P_Si at the a-Co₀.₅₀Si₀.₅₀/Si contact (plane 2, site 1, 4 Si neighbours, sample 2) / HSE06 (VASP, unrelaxed, k points: 2, spin: True) / segregation energy from the bulk: -1.00 eV / shift of the electron barrier: -0.550 eV
S for Ge in the film (site 3, with 4 Ti and 3 Si as neighbours) at a contact of amorphous Ti0.50(Si,Ge)0.50 on Si0.5Ge0.5, wide sample 3 / r2SCAN (our DFT code, on VASP's structure) / segregation energy from the bulk: -2.17 eV / shift of the electron barrier: -0.038 eV
In_Si at the a-Ti₀.₅₀Si₀.₅₀/Si contact (plane 3, site 1, 4 Si neighbours, sample 7) / HSE06 + SOC / segregation energy from the bulk: -0.95 eV / shift of the electron barrier: 0.403 eV
a Σ9(114) grain boundary in Mo with O in hole 2 / r²SCAN / segregation energy per defect: -1.89 eV / boundary energy: 0.67 J/m² / excess volume: 0.488 Å / specific resistance: 0.964 fΩ m²